Computed values

Formula & Symmetry & Case & Theory & Remark & Result \\
\hline
MnFeCoNi & I-4m2 & - & PBEsol & - & lattice constant a 3.461 Å; lattice constant c 6.919 Å \\
AgCl(11-20) surface & R3m & slab thickness = 6.3 Å & r²SCAN & - & surface energy 0.1 J/m2 \\
AlYSi2 & P-3m1 & - & MS1 & doubtful: it includes the strain energy of another functional's geometry & formation energy -0.4 eV/atom \\
BaY4In5 & P4/mmm & - & PBEsol & - & formation energy -0.5 eV/atom \\
Cu2NiSi(100) surface & I-4m2 & slab thickness = 3.6 Å & r2SCAN+rVV10 & doubtful & density of states within about 0.2 eV of the Fermi level 0.386 states/eV per atom \\
RhNi2Al3 & P4/mmm & (110) surface, 12.3 Å film & HSE06 & - & computed band gap 0.0 eV \\
Sn2ZrSc3N2 & P3m1 & Mo replacing Zr (Mo_Zr), 1/4 substitution & r2SCAN+SOC & - & density of states within about 0.4 eV of the Fermi level 0.382 states/eV per atom \\
Mg3Ag2Y2 & C2/m & - & r²SCAN & - & bulk modulus 57 GPa \\
Zn2SiO4-V & Imma & B substituting for Si, 1 in 4 & DD-r2SCANH & doubtful & net spin moment of the cell 1 μB \\
Sn2Ge3SeTe4 & Imm2 & (100) surface, 8.4 Å film & LDA & doubtful: it includes the strain energy of another functional's geometry & surface energy 0.4 J/m2 \\
VW3S7Se & P3m1 & neutral S vacancy (Vac_S) (site 6 of 7), 36-atom supercell & HISS & - & net spin moment of the cell 3.149 μB; largest spin moment on one atom 1.197 μB \\
Zn4Mg2Se4STe & Cm & - & MACE-MPA-0 (machine-learned potential) & - & shear modulus (Hill average) 20.67 GPa; Young's modulus (Hill average) 54.35 GPa; highest zone-centre vibration of the computed cell 314.9 cm⁻¹; energy of mixing from Mg2Zn4Se5Te and Mg2Zn4S5Te in the Cm structure 2.998 meV/atom; Poisson's ratio (Hill average) 0.315; longitudinal speed of sound in a polycrystal 4.216 km/s \\
Cr3C2 & Cmcm & - & TM & - & density of states within about 0.2 eV of the Fermi level 0.724 states/eV per atom \\
RhNaK2F6 & Fm-3m & - & PBEsol & - & computed smallest direct gap 1.980 eV \\
Al5Cu2Co2Ir(010) surface & C2/m & slab thickness = 4.0 Å & BLYP & - & work function 3.8 eV \\
Sn7ZnIr4 & Amm2 & pair arrangement: intermediate & vdW-DF3-opt1 & doubtful: it includes the strain energy of another functional's geometry & interaction energy of the pair (negative for attraction) 0.080 eV \\